## BaSrRu2Rh4In8 (P2/m, no. 10)
DFT-PBEsol results
average volume per atom: 21.4 Å³/atom